Calculated properties

Within transition-state theory on HSE06-D3(BJ)//r²SCAN+rVV10 with a ωB97M-V cluster correction, the etch step (*Si)2(*SiH)Si(OH) + H2O(g) → (*Si)(*SiH)Si(OH)2 + *SiH (H2O breaking the Si-Si back bond) on silicon (100) surface in the 2×1 reconstruction with one hydrogen atom at each end of every dimer (1.18 nm² surface cell) (remark: r2SCAN+rVV10 missed its lab check on barriers) is found to have a log10 of the rate of crossing the barrier in s⁻¹ (from the gas at 1 Torr, per free site, 25 °C) of -18.2, a log10 of the rate of crossing the barrier in s⁻¹ (from the gas at 1 Torr, per free site, 250 °C) of -9.7, a log10 of the rate of crossing the barrier in s⁻¹ (from the gas at 1 Torr, per free site, 600 °C) of -5.1, a log10 of the rate constant of crossing the barrier in s⁻¹ (from the adsorbed state, 25 °C) of -15.1, a log10 of the rate constant of crossing the barrier in s⁻¹ (from the adsorbed state, 250 °C) of -3.9 and a log10 of the rate constant of crossing the barrier in s⁻¹ (from the adsorbed state, 600 °C) of 2.1.

The etch step (*O)SiF3 + COF2(g) → *OCOF + SiF4(g) (COF2 breaking the last Si-O back bond; once the site has reacted with 2 HF) on α-cristobalite SiO2(101) with 4.9 F per nm² (1.63 nm² cell) was studied in transition-state theory on HSE06-D3(BJ)//r²SCAN+rVV10 with a ωB97M-V cluster correction (remark: r2SCAN+rVV10 missed its lab check on barriers), where its log10 of the rate of crossing the barrier in s⁻¹ (from the gas at 1 Torr, per free site, 25 °C) equals -32.0, its log10 of the rate of crossing the barrier in s⁻¹ (from the gas at 1 Torr, per free site, 250 °C) equals -18.5, its log10 of the rate of crossing the barrier in s⁻¹ (from the gas at 1 Torr, per free site, 600 °C) equals -11.1, its log10 of the rate constant of crossing the barrier in s⁻¹ (from the adsorbed state, 25 °C) equals -26.6, its log10 of the rate constant of crossing the barrier in s⁻¹ (from the adsorbed state, 250 °C) equals -11.0 and its log10 of the rate constant of crossing the barrier in s⁻¹ (from the adsorbed state, 600 °C) equals -2.6.